Calculated properties

compound  space group  case  functional  remark  result
Sr2TiNbO6  I4/m  -  DFT (PBE)  -  DOS within ~0.4 eV of EF 0.222 states/eV per atom
BiLa2O2  No. 139  neutral bismuth monovacancy, 25-atom cell  AM05  -  DOS within ~0.4 eV of EF 0.218 states/eV per atom
MoS4Ta  -  neutral tantalum-on-molybdenum antisite defect in a sheet, 36-atom cell  optB88-vdW  -  DOS within ~0.4 eV of EF 0.464 states/eV per atom
La3Al11  C2/m  -  SCAN  -  DOS within ~0.4 eV of EF 0.345 states/eV per atom
Pd  No. 225  -  vdW-DF-C09  doubtful  DOS within ~0.4 eV of EF 1.607 states/eV per atom
C14 TaCo2  P63/mmc  Ru substituting for Co (site 2 of 2), 1 in 24  DFT (PBE)  -  DOS within ~0.4 eV of EF 1.406 states/eV per atom; spin polarization near the Fermi level -6.07 %; maximum site-projected spin moment 0.531 μ_B
N5NbTa4  No. 38  oxygen substituting for nitrogen (site 4 of 5), 20% O  DFT (PBE)  -  DOS within ~0.4 eV of EF 0.263 states/eV per atom
S3SeZr2  No. 156  -  PBE+D2  doubtful  DOS within ~0.4 eV of EF 0.261 states/eV per atom